Calculated properties

r2SCAN+rVV10 predicts that the reaction O-Si(OEt)3* + NH2 → O-Si(OEt)2(OCHMe)* + NH3 (hydrogen abstraction by a radical; following O-H* + Si(OEt)4 → O-Si(OEt)3* + EtOH; the grafted Si is bonded to one O of the surface) on (101)-oriented alpha-cristobalite SiO₂ with a silanol number of 4.9 OH/nm2 (all single silanols) (1.63 nm² cell) has a saddle-point distance R(N···H) of the bond formed in the reaction of 1.39 angstrom, a TS bond length of the scissile C-H bond of 1.24 angstrom and a lower limit on νi of the TS imaginary mode of 1006 cm⁻¹.